formula  symmetry  system  functional  remark  result
HfTa₄Nb₂C₇  C2/m, No. 12  -  r2SCAN+SOC  -  electronic DOS in a window of about ±0.4 eV centered on the Fermi energy 0.296 states/eV per atom
Zr₂CoS₄  Cm, No. 8  (010) slab, 3.6 Å thin film  DFT-HSE06  doubtful: it includes the strain energy of another functional's geometry  specific surface energy 0.60 J m-2
BaMg₈Al₄  I4/mmm, No. 139  point defect Au_Mg (10-fold site), 1-in-32 replacement  DFT (LDA)  doubtful: it includes the strain energy of another functional's geometry  ΔE_sub -1.25 eV
ZrPt7Ge2  Fmmm  Cu substituting for Pt (10-fold site), 1 in 21  r2SCAN+rVV10  doubtful: it includes the strain energy of another functional's geometry  ΔE_sub 0.88 eV
MnCo₄Pd  P2/m, No. 10  -  SevenNet-l3i5 (machine-learned potential)  -  formation energy from the elements 0.09 eV per atom
TiMo₂Ge₆  C222, No. 21  point defect As_Ge (next to 5 Ge, 2 Mo and 3 Ti), 1-in-24 replacement  DFT-PBEsol  -  ΔE_sub 0.19 eV
Y₂Ga₃Al₃  R3̄m, No. 166  -  SG4  -  electronic DOS in a window of about ±0.4 eV centered on the Fermi energy 0.356 states/eV per atom
CsCl-type PdAl  -  point defect Bi_Pd, 1-in-16 replacement  DFT-PBEsol  doubtful  ΔE_sub 4.11 eV
TiRu₄Al₃  I4/mmm, No. 139  point defect Co_Ru, 1-in-16 replacement  DFT-r2SCAN  -  lattice parameter a 4.243 Å; unit cell dimension c 11.95 Å; avg. dopant–NN distance (14 neighbors) 2.749 Å; relative variation of the volume per atom -0.756 %
L21 TaCo₂Al  -  (110) slab, 6.2 Å thin film  HISS  -  magnetic moment per atom 0.57 Bohr magnetons per atom
AlNbO₄  F4̄3m, No. 216  point defect P_O, 1-in-16 replacement  DFT-r2SCAN  doubtful: differences from other cells or methods may come from unequal k-meshes, smearings or other settings  largest on-site spin moment 0.473 μB
Pt₃Ga  I4/mcm, No. 140  (101) slab, 6.7 Å thin film  DFT-r2SCAN  doubtful: the cells may differ in a second way, such as a distortion that only some of them made, so their differences needn't come from the stated change  shortest interatomic distance 2.525 Å